We ran PBEsol on Ga at the Σ13 (320)[001] STGB in fcc Cu (one solute per 0.69 nm² of boundary area) (remark: only its sign in r2SCAN was checked against measurements) and found that its Rice-Wang change in work of separation per solute atom, solute at its most stable site on either fracture surface (negative if embrittling) is -0.29 eV.